Q: What does ωB97M-V/SMD//B3LYP-D4 give for HOCl-mediated oxidation of the silicon model compound SiH(SiH₃)₂–H at the Si–H bond in aqueous solution (+3 explicit H2O, 1 M etchant, 1-step oxidation) (remark: this method missed its lab check; B3LYP-D4 and ωB97M-V disagree, so the saddle may be misplaced)?
A: The gas-phase electronic part of the Gibbs energy barrier at 25 °C is 115.1 kJ/mol, the continuum solvation part of the Gibbs energy barrier at 25 °C is -5.3 kJ/mol, the zero-point part of the Gibbs energy barrier at 25 °C is -5.6 kJ/mol, the thermal enthalpy part of the Gibbs energy barrier at 25 °C is 3.8 kJ/mol and the entropic (-TΔS) part of the Gibbs energy barrier at 25 °C is 41.9 kJ/mol.

Task: estimate the transition-state theory on HSE06-D3(BJ)//r2SCAN+rVV10 result for the reaction O-H* + TiCl4 → O-TiCl3* + HCl at a full inhibitor layer of aniline (bound by aniline + OH* → C6H6N* + H2O; 2.7 per nm²) on non-crystalline TiO₂ with 4.1 surface OH groups per square nanometer (10 Pa gas pressure, 1.46 nm² cell) (remark: not checked against measurements; one patch of a glass that a learned potential made; with estimated vibrations).
Answer: log10 of the net rate per site in s⁻¹, ignoring competing reactions (150 °C) 2.0, log10 of the net rate per site in s⁻¹, ignoring competing reactions (250 °C) 3.9 and log10 of the net rate per site in s⁻¹, ignoring competing reactions (350 °C) 4.2

Task: estimate the RPBE//r2SCAN+rVV10 result for the reaction Ga* + 3 F* + 2 PEt3(g) → Ga vacancy + GaF3(PEt3)2(g) at a top Ga atom (originally bonded to 3 F and 2 O) on fluorinated β-Ga₂O₃(010) with 11.6×10¹⁴ F/cm² (cell area 1.37 nm²) (remark: not checked against measurements; the surface is metastable, as it has a lower form).
Answer: overall reaction energy per atom removed 0.53 eV

Task: estimate the DFT (r2SCAN) result for an O atom (bonded to 1 In and 2 Ga; 2.28 Å from the defect) at an O vacancy holding one H (charge +1; as H on metal; the missing O was bonded to 2 In and 1 Ga; nearest metals Ga at 1.8 Å, In at 2.3 Å, In at 2.4 Å, Ga at 3.3 Å and Zn at 3.4 Å) in low-density amorphous InGaZnO₄ (4.75 g/cm³) (remark: not checked against measurements; a learned potential made the glass; without the cell's charged background, about 0.2 eV higher per unit of positive charge; with the core hole its sign may differ).
Answer: initial-state O 1s binding-energy shift (relative to its element's mean in the defect-free film) 0.81 eV and initial-state O 1s binding-energy shift (relative to the same atom without the defect) 0.59 eV

Q: What does hybrid DFT (HSE06) give for the complex formed by boron at the silicon position and the carbon vacancy in 3C-silicon carbide (most favourable atomic arrangement for each defect charge) (remark: not checked against measurements)?
A: The change in formation energy at a hydrostatic volume change of -1.5% (charge +1, Fermi level at the valence band top) is -157 meV, the change in formation energy at a hydrostatic volume change of +1.5% (charge +1, Fermi level at the valence band top) is 142 meV, the change in formation energy at -2% biaxial strain in the (001) plane in the most favourable orientation (charge +1, Fermi level at the valence band top) is -240 meV, the change in formation energy at +2% biaxial strain in the (001) plane in the most favourable orientation (charge +1, Fermi level at the valence band top) is 361 meV, the change in formation energy at -1% strain under uniaxial stress along [110] in the most favourable orientation (charge +1, Fermi level at the valence band top) is -65 meV and the change in formation energy at +1% strain under uniaxial stress along [110] in the most favourable orientation (charge +1, Fermi level at the valence band top) is 48 meV.

Q: What does r2SCAN with HSE06 band edges give for lanthanum at the cadmium position in zinc-blende cadmium sulfide (space group F4̄3m) (remark: a further charge may be stable; this method missed its lab check)?
A: The highest stable charge is 1 e and the lowest stable charge is 0.00 e.

Q: What does r2SCAN+rVV10 give for one Kr atom in amorphous Si2N2O (at one cell's bottleneck, in a ring of 6 Si, 2 N and 4 O atoms, centred 1.98 Å from the nearest atom of the undisturbed glass, closest contact Kr to N 2.44 Å, at the transition state) (remark: a learned potential made the glass)?
A: The Bader charge of Kr is 0.01 e, the largest displacement of an atom of the glass is 0.53 Å and the strain energy of the glass is 1.98 eV.

Task: estimate the optB88-vdW//r2SCAN+rVV10 result for the reaction butanal → C4H7O* + H* (by C-H scission) on bare platinum(111) (supercell area of 1.07 nm²) (remark: not checked against measurements; its electronic state is in doubt).
Answer: reaction energy (from the separated reactants to the adsorbed products) -1.47 eV

Task: estimate the ωB97M-V//ωB97X-D3(BJ) result for the dissociation of WF₅(OH)⁻ into WF₄(OH) and F⁻ in the gas phase (remark: not checked against measurements).
Answer: dissociation energy at 0 K 4.18 eV

Task: estimate the DFT (r2SCAN) result for a Zn atom (bonded to 4 O; 2.79 Å from the defect) at an O vacancy (charge +2; the missing O was bonded to 2 In and 2 Zn; nearest metals Zn at 2.3 Å, In at 2.6 Å, Zn at 2.8 Å, In at 2.8 Å and Ga at 3.1 Å) in amorphous indium gallium zinc oxide with an atomic ratio of In:Ga:Zn = 5:1:3 (remark: such values missed their lab check; a learned potential made the glass; includes a lasting rearrangement of the glass).
Answer: quadrupole coupling C_Q of ⁶⁷Zn 27.2 MHz and field-gradient asymmetry η 0.11

Task: estimate the rev-vdW-DF2//r2SCAN+rVV10 result for the removal of one surface atom as Al(g) on initially unpassivated aluminum (110) surface with nitrogen adsorbed to an areal density of 4.4 atoms/nm² (cell area 0.90 nm²) (remark: not checked against measurements; a rebuilt layer, which a real surface needn't reach; an upper bound).
Answer: removal energy (at the easiest site found, with any ligands taken from the surface) 3.49 eV

Task: estimate the DFT (PBEsol) result for Ga on Si's site in zinc-blende GeSi (space group F-43m) (ordered model, charge -1).
Answer: on-site force constant of Ga (in any direction) 10.3 eV/Å²